Simulation summary

SnGe5 (P3m1, no. 156), (11-20) facet, 6.3 Å thick hydrogen-passivated film | PBE+D3 | ionization potential 4.73 eV
TaPO5 (C2/c, no. 15) | PBEsol0 | calculated band gap 5.89 eV
NaGeTaO5 (C2/c, no. 15) | r²SCAN (remark: doubtful: it includes the strain energy of another functional's geometry) | formation energy -2.52 eV/atom
BeAl2O4 (P21/m) | MACE-MPA-0 (machine-learned potential) | bulk modulus 157 GPa [expt.: BeAl2O4 (Pnma): bulk modulus = 242 GPa]